DFT results

Ba5 Ca1 (space group Amm2), (010) face, 6.4 Å thick layer by DFT (r2SCAN) (remark: doubtful: the cells may differ in a second way, such as a distortion that only some of them made, so their differences needn't come from the stated change) -> density of states within about 0.2 eV of the Fermi energy 1.699 states/eV per atom
Pd4NiIn5 (space group P4/mmm), (110) surface, 4.5 Å film by hybrid DFT (HSE06) -> density of states within about 0.2 eV of the Fermi energy 0.417 states/eV per atom
Al1 In2 (space group C2/c) by r²SCAN+D3(BJ)-ATM+SOC -> density of states within about 0.2 eV of the Fermi energy 0.410 states/eV per atom
MgAu2AgAl2 (space group P-3m1), (11-20) surface, 9.0 Å film by HSE12 (remark: doubtful) -> density of states within about 0.2 eV of the Fermi energy 0.262 states/eV per atom
V2Co2Au (space group P4/mbm), (100) surface, 13.6 Å film by rev-vdW-DF2 -> density of states within about 0.2 eV of the Fermi energy 1.323 states/eV per atom
Ag1 Ga1 Pd2 (space group P4/mmm), (110) face, 8.2 Å thick layer by hybrid DFT (HSE06) (remark: doubtful) -> density of states within about 0.2 eV of the Fermi energy 0.218 states/eV per atom
Ga2 Gd1 (space group P6/mmm), (11-20) face, 8.4 Å thick layer by hybrid DFT (HSE06) -> density of states within about 0.2 eV of the Fermi energy 0.568 states/eV per atom, spin polarisation near the Fermi level -8.57 %, max. atomic spin moment ms 7.269 μ_B
La2PdAs (space group Cmcm), (001) surface, 4.4 Å film by HSEsol -> density of states within about 0.2 eV of the Fermi energy 0.865 states/eV per atom
S8 Ta1 Zr3 (space group R-3m), 2D form, 3 layers thick by HSE12 -> density of states within about 0.2 eV of the Fermi energy 0.288 states/eV per atom
fluorite-type PtSn2 (space group Fm-3m), (110) surface, 6.8 Å film by hybrid DFT (HSE06) -> density of states within about 0.2 eV of the Fermi energy 0.536 states/eV per atom
Au1 Bi2 Sb1 (space group R-3m), (10-10) face, 11.2 Å thick layer by DFT (PBEsol) -> density of states within about 0.2 eV of the Fermi energy 0.501 states/eV per atom
Mo1 W4 (space group I4/m), (100) face, 10.6 Å thick layer by HISS -> density of states within about 0.2 eV of the Fermi energy 0.430 states/eV per atom
Au1 Fe1 Pd3 (space group C2/c) by hybrid DFT (HSE06) -> density of states within about 0.2 eV of the Fermi energy 0.284 states/eV per atom, spin polarisation near the Fermi level -21.83 %, max. atomic spin moment ms 3.648 μ_B
Ba1 In2 Rh1 (space group Cmcm), (001) face, 12.0 Å thick layer by DFT (r2SCAN) -> density of states within about 0.2 eV of the Fermi energy 0.531 states/eV per atom
N5 Ti2 V2 Zr1 (space group I4/mmm), (110) face, 8.5 Å thick layer by TM -> density of states within about 0.2 eV of the Fermi energy 0.557 states/eV per atom
C3 Nb3 Ti1 (space group R3m) by rev-vdW-DF2 -> density of states within about 0.2 eV of the Fermi energy 0.524 states/eV per atom
Ba1 In1 Pd1 (space group P-62m), (10-10) face, 13.4 Å thick layer by DFT (r2SCAN) (remark: doubtful) -> density of states within about 0.2 eV of the Fermi energy 0.546 states/eV per atom
Pd8 Sb1 Zn2 (space group C2/m), (110) face, 11.6 Å thick layer by DFT (r2SCAN) -> density of states within about 0.2 eV of the Fermi energy 0.443 states/eV per atom
Ge2 Pd2 Th1 (space group I4/mmm), (100) face, 6.4 Å thick layer by MS-PBEl -> density of states within about 0.2 eV of the Fermi energy 0.619 states/eV per atom
C5 Hf3 Nb1 V1 (space group Imm2), (010) face, 6.7 Å thick layer by MGGAC -> density of states within about 0.2 eV of the Fermi energy 0.291 states/eV per atom
Ag1 Au2 (space group Pnma), (100) face, 5.8 Å thick layer by DFT (r2SCAN) -> density of states within about 0.2 eV of the Fermi energy 0.281 states/eV per atom
N1 Sr1 (space group C2/m), (001) face, 13.3 Å thick layer by DFT (PBEsol) -> density of states within about 0.2 eV of the Fermi energy 0.624 states/eV per atom
YRhZn (space group P-62m), (10-10) surface, 12.2 Å film by DFT (r2SCAN) (remark: doubtful) -> density of states within about 0.2 eV of the Fermi energy 0.377 states/eV per atom
In3 La3 Pt2 (space group P-62m), (10-10) face, 6.7 Å thick layer by optPBE-vdW (remark: doubtful) -> density of states within about 0.2 eV of the Fermi energy 0.858 states/eV per atom